Calculated properties

α-MoO<sub>3</sub>, hole transport by HSE06+SOC => (S²σ/τ)_max at T = 300 K 16 ×10¹⁰ W/(m K² s), (S²σ/τ)_max at T = 600 K 34 ×10¹⁰ W/(m K² s), (S²σ/τ)_max at T = 900 K 51 ×10¹⁰ W/(m K² s)